Computed values

According to DD-PBE0 on HSE06 geometries, La substituting for Hf neighboring N substituting for O in monoclinic hafnium(IV) oxide (charge -1, spin 1/2, on the O site with 4 Hf at a mean 2.20 Å, about C1 symmetry, nucleus: Hf with 6 O at 2.04 to 2.32 Å and 1 N at 2.17 Å, 2.17 Å from the atom with the most spin) (remark: this charge is never the stable one) has a spin-up minus spin-down electron count in the atom's Voronoi cell of -0.003 electrons.
According to PBEsol on HSE06 geometries, Mo substituting for Ge in rutile germanium(IV) oxide (charge +1, spin 1/2, about D2h symmetry, nucleus: Ge with 6 O at 1.85 to 1.92 Å, 2.94 Å from the atom with the most spin, mean of 2 alike) (remark: the sign means little, as η is near 1) has a ⁷³Ge quadrupolar coupling constant of -15.9 MHz.
According to RPBE//rev-vdW-DF2, ZnCl adsorbed on Zn-precovered Ru(0001) with 15.7 Zn atoms per nm² (slab cell with a surface area of 1.02 nm²) (remark: the same calculation in rev-vdW-DF2 missed its lab check on clean surfaces; an adsorbed state may be short-lived) has an adsorption energy relative to that on the clean surface (positive = destabilized) of 0.76 eV.
According to r²SCAN on HSE06 geometries, Ir substituting for Si in β-trisilicon tetranitride (charge -1, spin 1, about Cs symmetry, nucleus: Si with 4 N at 1.67 to 1.79 Å, 2.8 Å from the atom with the most spin) (remark: the ground state is unsure; the isotropic part lacks core polarization) has a ²⁹Si isotropic hyperfine coupling constant of 4.56 MHz and a b(²⁹Si) (A∥ = a + 2b) of -0.82 MHz.